1. BaHf(BO3)2 (R-3c): DFT (r2SCAN) total magnetic moment per atom 0.0 μB per atom